| crystal | system | method | remark | mean phonon-defect scattering rate from the mass change alone (0.5 THz) [ns⁻¹] | mean phonon-defect scattering rate from the mass change alone (1 THz) [ns⁻¹] |
|---|---|---|---|---|---|
| zinc(II) oxide | Ti<sub>Zn</sub>, charge +2, no free-carrier scattering, 1e20 defects/cm³ | HSE06 (partly with r²SCAN force constants) + T-matrix and Boltzmann transport | the same calculation in r2SCAN missed its lab check on dopants that give free carriers; the longest shear waves are probably too slow | 0.00077 | 0.012 |